Ti₃Ta (space group Cmcm, #63) by DFT-HSE06 => volume 17 Å³ per atom
AgBiW2O8 (space group P-1) by DFT-r2SCAN (remark: without LO-TO splitting) => highest zone-center phonon 883 cm⁻¹